DFT results

- ML GeSe (structure type: SnS), biaxially strained by +4%, initialized in a polar state and then relaxed: r²SCAN (remark: not checked against measurements) armchair 2D stress σ$_{ac}$ (positive = tensile) 0.95 N/m, zigzag-direction 2D stress (positive in tension) 1.98 N/m
- ML GeS (structure type: SnS), biaxially strained by -4%, initialized in a polar state and then relaxed: LDA (remark: not checked against measurements) armchair 2D stress σ$_{ac}$ (positive = tensile) -3.42 N/m, zigzag-direction 2D stress (positive in tension) -4.62 N/m